r2SCAN+rVV10 predicts that the reaction Si-N + HCl → Si-Cl + H-N of one molecule with one Si-N bond in silicon-rich amorphous SiN:H containing 13 at.% hydrogen (modeled as Si₅₂N₅₆H₁₆) (at one 1.76 Å bond picked for a low transition state, with the attacked Si bonded to 3 N and 1 Si, and the leaving N to 3 Si at angles of 106° and 117° to the bond, in the product) (remark: the glass is a bond-switching model; the attacked bond doesn't fully break) has a distance from the attacked Si to the leaving N of 2.01 Å, a distance from the attacked Si to the molecule's Cl of 2.26 Å, a distance from the molecule's Cl to the transferred H of 2.19 Å and a distance from the leaving N to the transferred H of 1.03 Å.
r2SCAN+rVV10 gives the reaction Si-N + HCl → Si-Cl + H-N of one molecule with one Si-N bond in Si₂N₂O glass (at one 1.73 Å bond picked for a low transition state, with the attacked Si bonded to 1 O and 3 N, and the leaving N to 3 Si at angles of 93° and 156° to the bond, with the molecule beside it, before it reacts) (remark: a learned potential made the glass) a distance from the attacked Si to the leaving N of 1.74 Å, a distance from the attacked Si to the molecule's Cl of 3.48 Å, a distance from the molecule's Cl to the transferred H of 1.31 Å and a distance from the leaving N to the transferred H of 3.30 Å.